According to HSE06 on r2SCAN+rVV10 geometries, 5-layer WS2 with AbA BaB AcA BaB AbA stacking (atomic planes listed from the bottom, A/B/C for anions and a/b/c for cations) (remark: not checked against measurements) has a mean electrostatic potential at layer 2's atoms minus layer 1's (from the bottom) of 6.4 mV, a mean electrostatic potential at layer 3's atoms minus layer 2's (from the bottom) of -48.5 mV, a mean electrostatic potential at layer 4's atoms minus layer 3's (from the bottom) of 48.5 mV and a mean electrostatic potential at layer 5's atoms minus layer 4's (from the bottom) of -6.4 mV.